First-principles data

NiCu₃Al₂ [P3m1, no. 156], Zn_Al (site 1 of 4), 8.33% Zn / vdW-DF / spin polarisation in the vicinity of the Fermi level -5.68 % / maximum local spin moment 0.171 μ_B
TiRu₂IrCo₄ [C2/m, no. 12], Fe_Co (site 1 of 3), 1 in 16 / DFT-HSE06 / spin polarisation in the vicinity of the Fermi level 4.69 % / maximum local spin moment 2.935 μ_B
terbium hexaboride [Pm-3m, no. 221], La_Tb, 1 in 4 / DFT-PBEsol / spin polarisation in the vicinity of the Fermi level -85.71 % / net magnetic moment of the simulation cell (spin only) 16.65 μ_B / maximum local spin moment 5.627 μ_B
Heusler MnCo₂Si [Fm-3m, no. 225], Sc_Co, 1 in 16 / DFT-r2SCAN (remark: doubtful: the average over energy may be far from the value at the Fermi level itself, and can even change the other way) / spin polarisation in the vicinity of the Fermi level 78.90 %
(0001)-oriented samarium oxyfluoride surface [R-3m, no. 166], 12.8 Å film / DFT-r2SCAN / spin polarisation in the vicinity of the Fermi level 100 % / maximum local spin moment 4.967 μ_B
Ti4Ir2Co4NiPtAl4 [I-42m] / DFT-PBEsol / spin polarisation in the vicinity of the Fermi level 12.08 % / maximum local spin moment 0.844 μ_B / Ti₂IrCo₂PtAl₂–Ti₂IrCo₂NiAl₂ mixing energy (P-4m2 endmembers as reference) 0.414 meV atom⁻¹
IrNi₂Ge [P4/mmm, no. 123], Vac_Ge⁰, 32-atom cell / DFT-r2SCAN / spin polarisation in the vicinity of the Fermi level -21.12 % / maximum local spin moment 0.502 μ_B
VSe5 [Cmcm], sheet, 1 layer / r2SCAN+rVV10 / spin polarisation in the vicinity of the Fermi level 36.58 % / maximum local spin moment 1.288 μ_B
TiCo₅Al₄ [P4/mmm, no. 123], Al_Ti⁰, 40-atom cell / DFT-r2SCAN (remark: doubtful) / spin polarisation in the vicinity of the Fermi level 38.09 %
Ti2Sn [P63/mmc], Er substituting for Sn, 25% Er / DFT-r2SCAN / spin polarisation in the vicinity of the Fermi level -11.20 % / net magnetic moment of the simulation cell (spin only) 3.018 μ_B / maximum local spin moment 2.880 μ_B
Fe2Co2Al7 [C2/m], (100) surface, 8.9 Å film / HSE03 (remark: doubtful) / spin polarisation in the vicinity of the Fermi level 9.07 %
Ni2Cu [I41/amd], (001) surface, 10.5 Å film / DFT-PBEsol (remark: doubtful) / spin polarisation in the vicinity of the Fermi level -71.73 %
(100)-oriented CoPtNi₂ surface [I-4m2, no. 119], 7.2 Å film / DFT-r2SCAN / spin polarisation in the vicinity of the Fermi level -73.09 % / maximum local spin moment 2.211 μ_B
MoFe2Pt3 [P4/mmm], (110) surface, 3.8 Å film / DFT-HSE06 / spin polarisation in the vicinity of the Fermi level -31.66 % / maximum local spin moment 3.596 μ_B
LaRuZn, thin film exposing the (10-10) face, about 12 Å thick (on the ordered crystal's own axes), with Pr for the outermost La / DFT-PBEsol / spin polarisation in the vicinity of the Fermi level 53.51 %
TaMoRh₃Co₃ [P-6m2, no. 187], Hᵢ⁰, 24-atom cell / HSE12 / spin polarisation in the vicinity of the Fermi level -17.07 % / net magnetic moment of the simulation cell (spin only) 15.54 μ_B / maximum local spin moment 2.001 μ_B